Calculated properties

- F2 O1 Pb2 (C2/m), on the lattice of Sn2OF2: r²SCAN+rVV10 mean electron mass 0.53 electron masses
- Hf1 O5 W1 (I4mm): LAK mean electron mass 0.50 electron masses
- BaAlBO3F2 (P-62c), +1.5% uniaxial strain along [0001]: DFT (r2SCAN) mean electron mass 0.46 electron masses
- Cl9 K3 Sb2 (P321): mBJ mean electron mass 1.13 electron masses
- Al1 O3 Y1 (Cc): DFT (PBE) mean electron mass 0.50 electron masses
- Al2 Ga1 P3 (I-4m2), -1% biaxial strain in the (100) plane: rSCAN mean electron mass 0.34 electron masses
- beta-Li3PO4 (Pmn21), +1.6% uniaxial strain along [001]: DFT (PBE) mean electron mass 0.61 electron masses
- Ga3 In2 P5 (R3m): DFT-LDA mean electron mass 0.10 electron masses
- Te1 Zn1 (P63mc): PBE+D3(BJ) mean electron mass 0.09 electron masses [observed: Te1 Zn1 (cubic, F-43m): electron mass = 0.122 m_e]
- calcite-type ScBO3, -1% biaxial strain in the (11-20) plane: DFT (PBE) (remark: doubtful) mean electron mass 1.51 electron masses
- Al1 Ga1 O3 (R3m), +0.8% biaxial strain in the (11-20) plane: DFT (PBEsol) mean electron mass 0.29 electron masses
- S6 Sn1 Zn5 (P3m1): vdW-DF-cx (remark: doubtful: the gap is so narrow that the bands may be inverted) mean electron mass 0.79 electron masses
- Ga1 In3 P4 (P-43m), -3% biaxial strain in the (001) plane, other dimensions held: DFT (PBEsol) (remark: doubtful) mean electron mass 0.09 electron masses
- antifluorite K2Se: DFT (r2SCAN) mean electron mass 0.34 electron masses
- cubic perovskite PbSnO3, at 3 GPa: DFT (PBE) mean electron mass 0.25 electron masses
- Ga1 In2 N4 Y1 (Pm), at 6 GPa: DFT-LDA mean electron mass 0.13 electron masses